First-principles data

compound & symmetry & case & theory & remark & result & experiment \\
\hline
scandium monotelluride & P6₃/mmc & +1% uniaxial strain along [0001] & AM05 & doubtful: the average over energy may be far from the value at the Fermi level itself, and can even change the other way & density of states within about 0.2 eV of the Fermi level 0.578 states/eV per atom & - \\
Al6N5P & P3m1 & - & DFT (r2SCAN) & - & volume 11.7 Å³/atom & - \\
MnPtNi₆ & Fm3̄m & - & SevenNet-l3i5 (machine-learned potential) & - & volume 11.6 Å³/atom & - \\
MgCdSn₂O₆ & Pmn2₁ & +1.5% biaxial strain in the (001) plane, other dimensions held & DFT (LDA) & - & computed band gap 1.16 eV & - \\
ZrS2 & - & sheet, -1.5% uniaxial strain along a shortest lattice vector & PET-OMAD-S+D3(BJ) (machine-learned potential) & - & lowest optical phonon at the zone centre (negative if imaginary) 154.9 cm⁻¹ & - \\
ZrRuN₂ & R3̄m & +3% uniaxial strain along [11-20], other dimensions held & DFT-PBEsol & - & lowest optical phonon at the zone centre (negative if imaginary) 94.01 cm⁻¹ & - \\
Li₂AuIn & F4̄3m & - & DFT-PBEsol & - & density of states within about 0.2 eV of the Fermi level 0.302 states/eV per atom; mean Fermi velocity 10.64 10⁵ m/s; Drude plasma energy (mean over directions) 7.471 eV; resistivity times mean free path, ρλ (mean over directions) 9.710 10⁻¹⁶ Ω m² & - \\
Cs₂AgInBr₃Cl₃ & Cmmm & - & DFT-PBEsol & - & formation energy -1.33 eV/atom & - \\
PrCrB₄ & Pbam & - & DFT-PBE & - & volume 10.6 Å³/atom & - \\
Zn₃S₂Se & P3m1 & -1.2% biaxial strain in the (11-20) plane & HSE06@PBE & - & computed band gap 2.48 eV & - \\
LaSb₂AlO₆ & R3 & at 7.5 GPa & DFT-PBEsol & - & lattice constant a 5.770 Å; lattice constant c 13.27 Å; density 6.579 g/cm³; mean distance to the nearest neighbour 2.012 Å; mean distance from the Al site to its 6 nearest neighbours 1.948 Å & - \\
BeV₂Zn₃ & P6₃/mmc & - & DFT-PBE & - & magnetic moment 0.00 μB/atom & - \\
Zr4WC5 & R-3m & +2% biaxial strain in the (0001) plane & LAK & - & computed band gap 0.00 eV & - \\
Na4CdTl3 & P-4m2 & - & DFT-PBE & - & volume 27.3 Å³/atom & - \\
CuPt-ordered Ga2AsSb & R3m & - & PET-MAD-S 1.6 (machine-learned potential) & - & elastic constant C44 31.12 GPa; Poisson's ratio (Hill average) 0.246; Vickers hardness (empirical estimate) 5.186 GPa; longitudinal speed of sound in a polycrystal 4.346 km/s; transverse speed of sound in a polycrystal 2.522 km/s; elastic Debye temperature 281.8 K & - \\
La₂YAl₃O₉ & P4/mmm & -0.75% biaxial strain in the (001) plane & DFT (r2SCAN) & - & strain normal to the (001) plane 0.546 % & - \\
2H-lead(II) iodide & - & -3.6% biaxial strain in the (0001) plane & PBE+D3(BJ) & - & lattice constant a 4.395 Å; lattice constant c 7.217 Å; density 6.342 g/cm³; mean distance to the nearest neighbour 3.218 Å; shortest distance from I to its first shell of neighbours 3.218 Å; longest distance from I to its first shell of neighbours 3.218 Å & unstrained PbI2 (P-3m1): a = 4.54 Å, density 6.2 g/cm³ (300 K) \\
GaGe2SbS5 & - & sheet & DFT-PBE & - & mean distance to the nearest neighbour 2.616 Å; height between the outermost atoms 12.40 Å; lattice constant a 3.786 Å; mean distance from the Ga site to its 6 nearest neighbours 2.598 Å & - \\
IrCoGeSi & P2₁ & +1% uniaxial strain along [001] & DFT (r2SCAN) & doubtful: the average over energy may be far from the value at the Fermi level itself, and can even change the other way & density of states within about 0.2 eV of the Fermi level 0.309 states/eV per atom & - \\
AgNiP₂O₇ & Cc & - & PBE+U & - & volume 13.9 Å³/atom & - \\
Bi2ScAlO6 & P4/mmm & - & DFT-PBEsol & - & volume 11.7 Å³/atom & - \\
Mn6InSb & P-6m2 & spins alternating (0001) planes & MS2 & - & density of states within about 0.2 eV of the Fermi level 0.532 states/eV per atom; largest spin moment on one atom 2.149 μB & - \\
WReSeTe3 & P3m1 & - & vdW-DF & doubtful: it includes the strain energy of another functional's geometry & formation energy 0.26 eV/atom & - \\
orthorhombic GeS & Pnma & -1% biaxial strain in the (100) plane & rev-vdW-DF2 & - & electron effective mass 0.25 m_e & - \\